{"formula": "rutile SnO2", "sg": "P42/mnm", "case": "under +3% of biaxial strain in the (001) plane", "expt.": "unstrained SnO2 (rutile, P42/mnm): a = 4.7, c = 3.2 Å", "xc": "GGA-PBE", "cell parameter a [Å]": 4.965, "c-axis lattice parameter [Å]": 3.171}
{"formula": "α-NaFeO2-type HfSrN2 (11-20) surface", "sg": "R-3m, rhombohedral", "case": "8.2-Å-thick slab", "xc": "DFT-LDA", "surface energy γ [J m⁻²]": 1.94}
{"formula": "NiCu4Al5", "sg": "C2/m, monoclinic", "xc": "r²SCAN", "N(E) within ~0.4 eV of E_F [states/eV per atom]": 0.242}
{"formula": "Mg2Cd2HgTeSe4", "sg": "C2", "case": "(100) surface, 4.8 Å film", "xc": "optB88-vdW", "CBM depth below vacuum [eV]": 4.44}
{"formula": "TiHf2C3", "sg": "P-3m1, trigonal", "xc": "GGA-PBEsol", "single-crystal elastic constant C33 [GPa]": 472.2, "single-crystal elastic constant C44 [GPa]": 193.8, "Hill-averaged Poisson ratio": 0.204, "polycrystalline longitudinal sound velocity [km/s]": 6.830, "transverse sound velocity v_t of the polycrystalline aggregate [km/s]": 4.167, "Debye temperature from elastic wave velocities [K]": 606.2}
{"formula": "SnTiS4", "sg": "P2/m, monoclinic", "case": "2D sheet, 2-layer-thick film", "xc": "DFT-LDA", "remark": "doubtful", "N(E) within ~0.2 eV of E_F [states/eV per atom]": 0.168}
{"formula": "SiC3 (11-20) surface", "sg": "R3m, rhombohedral", "case": "5.6-Å-thick slab", "xc": "PBE+rVV10L", "CBM depth below vacuum [eV]": 4.66}
{"formula": "SnAgCu2", "sg": "Fm-3m, cubic", "xc": "r²SCAN", "N(E) within ~0.4 eV of E_F [states/eV per atom]": 0.206}